DFT results

Calculations on Sn2Ge2S3Se (space group Cm) with r²SCAN (remark: doubtful: it relaxed to a cell whose proportions differ from the given one's by over 8%) yield a ΔEf of -0.3 eV/atom. Calculations on the Au-Cu-In compound AuCu₄In (space group No. 156) with r²SCAN yield a ΔEf of 0.2 eV/atom. Calculations on Br₂ClCs₂I₃Pb (space group No. 42) with LDA yield a ΔEf of -1.4 eV/atom. With r²SCAN, we obtain for MgP4 (space group P21/c) a ΔEf of -0.4 eV/atom. With MS0, we obtain for the bismuth selenide Bi₂Se₅ (space group No. 43) (remark: doubtful: it includes the strain energy of another functional's geometry) a ΔEf of -0.1 eV/atom. With PBEsol+D3(BJ), we obtain for the magnesium calcium telluride MgCaTe₂ (space group No. 123) a ΔEf of -1.2 eV/atom. Calculations on Ag3GaP2O8 (space group C2/m) with MACE-MPA-0 (machine-learned potential) yield a ΔEf of -1.6 eV/atom. With HSE06, we obtain for the Ti-Mn-Au compound TiMnAu₄ (space group No. 12) a ΔEf of -0.4 eV/atom. Calculations on the Cu-Pt compound CuPt (space group No. 51) with MACE-MPA-0 (machine-learned potential) yield a ΔEf of -0.1 eV/atom. Calculations on the Ta-Ti-V-Cu compound TaTiVCu (space group No. 40) with BEEF-vdW yield a ΔEf of 0.1 eV/atom. Calculations on the Nb-Ru-Cu-Al compound NbRuCuAl (space group No. 216) with LDA yield a ΔEf of -0.3 eV/atom. Calculations on the Ti-Pd-Zn-In compound TiPdZnIn (space group No. 216) with AM05 yield a ΔEf of -0.4 eV/atom. With SCAN, we obtain for SrAl2Ge2O8 (space group P-3) (remark: doubtful: it includes the strain energy of another functional's geometry) a ΔEf of -2.7 eV/atom. Calculations on Re₂S₅SeTa (space group No. 156) with SevenNet-l3i5 (machine-learned potential) (remark: doubtful: it includes the strain energy of another functional's geometry) yield a ΔEf of -0.5 eV/atom. Calculations on the Ni-Cu-Ag-Al compound Ni₄CuAgAl₂ (space group No. 65) with r2SCAN-L yield a ΔEf of -0.3 eV/atom. Calculations on the cadmium mercury beryllium telluride CdHg₂BeTe₄ (space group No. 82) with PBEsol yield a ΔEf of -0.2 eV/atom.